Calculated properties

Compound & Space group & System & Theory & Largest span of ³¹P's shielding [ppm] \\
\hline
P2S6Sr2 & P21/c, No. 14 & element: P & an NMR calculation (GIPAW in PBEsol) & 28 \\